Rb2PtC2 (P-3m1) / r²SCAN+rVV10 / ρ: 5.05 g/cm³ / crystal binding energy relative to isolated atoms: 4.77 eV/atom
Co<sub>2</sub>Te<sub>3</sub> (C2/m) / r²SCAN+rVV10 / cell volume per atom: 22.0 Å3/atom
Ag2TiSnO6 (P2/m) / r²SCAN+rVV10 / formation enthalpy: -1.64 eV/atom
PtPd<sub>4</sub>IrFe<sub>6</sub> (P4/mmm) / r2SCAN meta-GGA (remark: the magnetic order is undecided) / net magnetization: 1.80 Bohr magnetons per atom
Au2RuMoO6 (P1) / r2SCAN meta-GGA / cell volume per atom: 13.3 Å3/atom
VSnPt<sub>2</sub>Se<sub>6</sub> (Pmn2<sub>1</sub>) / r²SCAN+rVV10 / formation enthalpy: -0.56 eV/atom
GaMnTi<sub>2</sub> (F-43m) / r2SCAN meta-GGA / cell volume per atom: 15.4 Å3/atom
OsRe3O8 (Immm) / r2SCAN meta-GGA / incompressibility: 306 GPa
In<sub>2</sub>Mg<sub>2</sub>S<sub>5</sub> (P-3m1) / r²SCAN+rVV10 / ρ: 3.64 g/cm³ / crystal binding energy relative to isolated atoms: 3.86 eV/atom
Ti<sub>2</sub>Dy<sub>2</sub>O<sub>7</sub> (C2/m) / B3LYP / ρ: 5.34 g/cm³; vs measured: Ti2Dy2O7 (Fd-3m): density = 6870 kg/m³, or 6.87 g/cm³
Ti<sub>2</sub>Hf<sub>3</sub>N<sub>6</sub>(10-1) surface (C2/m) / r2SCAN meta-GGA / vacuum work function: 2.97 eV
Cu<sub>2</sub>SeO<sub>6</sub> (P-1) / r²SCAN+U / cell volume per atom: 12.9 Å3/atom
Ni<sub>5</sub>Sr<sub>5</sub>NaO<sub>15</sub> (C2) / r²SCAN+U / formation enthalpy: -1.85 eV/atom
Ta<sub>3</sub>O<sub>4</sub>N (P2<sub>1</sub>/m) / r2SCAN meta-GGA / cell volume per atom: 11.8 Å3/atom
ZrCu<sub>2</sub>O<sub>4</sub> (P-1) / r2SCAN meta-GGA / ρ: 5.26 g/cm³ / signed distance to the hull of all other phases (positive above): 209 meV atom⁻¹ / crystal binding energy relative to isolated atoms: 5.38 eV/atom
SrSi<sub>6</sub>(100) surface (Cmcm) / r2SCAN meta-GGA / γ<sub>surf</sub>: 0.84 J/m^2